{"formula": "Li2MnO2F", "sg": "C2/m", "xc": "r2SCAN+U", "density [g/cm3]": 3.73, "formation energy ΔE_cp relative to the most competing phases [meV per atom]": 20}
{"formula": "LiPaCu2P2", "sg": "P-3m1", "xc": "r²SCAN", "density [g/cm3]": 7.77, "formation energy ΔE_cp relative to the most competing phases [meV per atom]": 57, "atomisation energy per atom [eV per atom]": 4.47, "density of states at the Fermi level [per eV per atom]": 0.23}
{"formula": "monoclinic Ag3VO4", "xc": "r²SCAN", "density [g/cm3]": 6.20, "formation energy ΔE_cp relative to the most competing phases [meV per atom]": 39, "atomisation energy per atom [eV per atom]": 4.31}
{"formula": "MnO2", "sg": "I-4", "xc": "r2SCAN+U", "density [g/cm3]": 3.36, "formation energy ΔE_cp relative to the most competing phases [meV per atom]": 418, "experiment": "MnO2 (pyrolusite, P42/mnm): density 5.03 g/cm³ (298 K)"}
{"formula": "ClF5", "sg": "Cmc21", "xc": "r2SCAN+rVV10", "density [g/cm3]": 2.70, "formation energy ΔE_cp relative to the most competing phases [meV per atom]": -203, "atomisation energy per atom [eV per atom]": 1.68}
{"formula": "AgLa2O4", "sg": "I4/mmm", "xc": "HSE", "density [g/cm3]": 7.03, "formation energy ΔE_cp relative to the most competing phases [meV per atom]": 58}
{"formula": "LaMnSnF", "sg": "P4/nmm", "xc": "r2SCAN+rVV10", "density [g/cm3]": 6.62, "formation energy ΔE_cp relative to the most competing phases [meV per atom]": 24, "atomisation energy per atom [eV per atom]": 4.87, "density of states at the Fermi level [per eV per atom]": 0.03}
{"formula": "Re3Te4Cl", "sg": "P-1", "xc": "r2SCAN+rVV10", "density [g/cm3]": 9.02, "atomisation energy per atom [eV per atom]": 4.73}
{"formula": "AgInTe2", "sg": "Fm-3m", "xc": "r²SCAN", "density [g/cm3]": 7.57, "formation energy ΔE_cp relative to the most competing phases [meV per atom]": 526, "atomisation energy per atom [eV per atom]": 2.30, "density of states at the Fermi level [per eV per atom]": 0.81, "experiment": "AgInTe2 (I-42d): cohesive energy 2.68 eV per atom (heat of atomization); AgInTe2 (chalcopyrite, I-42d): density 6.12 g/cm³ (X-ray)"}
{"formula": "TmCo2ScO6", "sg": "Pmn21", "xc": "GGA-PBE", "density [g/cm3]": 7.22, "formation energy ΔE_cp relative to the most competing phases [meV per atom]": 43}
{"formula": "K2TiS3", "sg": "Cmc21", "xc": "GGA-PBE", "density [g/cm3]": 2.25, "formation energy ΔE_cp relative to the most competing phases [meV per atom]": -128, "atomisation energy per atom [eV per atom]": 4.09}
{"formula": "Ru4Rh3Pt9", "sg": "Pm-3m", "xc": "r²SCAN", "density [g/cm3]": 17.49, "formation energy ΔE_cp relative to the most competing phases [meV per atom]": 77, "atomisation energy per atom [eV per atom]": 5.75, "density of states at the Fermi level [per eV per atom]": 1.33}